* hcp Co (P6₃/mmc, no. 194), migration of the Pt_Co–V_Co pair, path: the lowest for long-range travel: RPBE (remark: a rival form or path lies close; this method missed its lab check) migration volume (positive if pressure raises the barrier) 0.9 Å^3, rate of change of the diffusion barrier with equibiaxial tensile strain in the (001) plane -74 meV/%, smallest signed change in migration barrier per unit tensile strain over all orientations, uniaxial stress along [100] -42 meV/%, maximum strain derivative of the migration barrier over orientations, uniaxial stress along [100] (tensile strain positive) 21 meV/%
* 3C-SiC, migration of the Te_Si–V_Si pair, path: the lowest for long-range travel, charge +1: DD-r2SCAN (remark: a rival form or path lies close; not checked against measurements) migration volume (positive if pressure raises the barrier) 13.2 Å^3, lowest slope of migration energy vs. tensile biaxial strain in the (001) plane among hop orientations -376 meV/%, strain derivative of the migration barrier for biaxial strain in the (001) plane (tensile positive), maximum over orientations -123 meV/%, smallest signed change in migration barrier per unit tensile strain over all orientations, uniaxial stress along [110] -200 meV/%, maximum strain derivative of the migration barrier over orientations, uniaxial stress along [110] (tensile strain positive) -2 meV/%
* WC-type TaN, migration of the Re_Ta–V_Ta pair, path: the lowest for long-range travel within one plane: DFT (PBEsol) (remark: a rival form or path lies close; not checked against measurements) migration volume (positive if pressure raises the barrier) 5.7 Å^3, rate of change of the diffusion barrier with equibiaxial tensile strain in the (001) plane -241 meV/%, smallest signed change in migration barrier per unit tensile strain over all orientations, uniaxial stress along [100] -147 meV/%, maximum strain derivative of the migration barrier over orientations, uniaxial stress along [100] (tensile strain positive) 1 meV/%
* argutite (GeO₂), migration of the Cl_O–V_O pair, path: the lowest for long-range travel, charge +3: DFT (PBEsol) (remark: the pair may not be bound; a rival form or path lies close; not checked against measurements) migration volume (positive if pressure raises the barrier) 1.7 Å^3, rate of change of the diffusion barrier with equibiaxial tensile strain in the (001) plane -16 meV/%, smallest signed change in migration barrier per unit tensile strain over all orientations, uniaxial stress along [100] -38 meV/%, maximum strain derivative of the migration barrier over orientations, uniaxial stress along [100] (tensile strain positive) 30 meV/%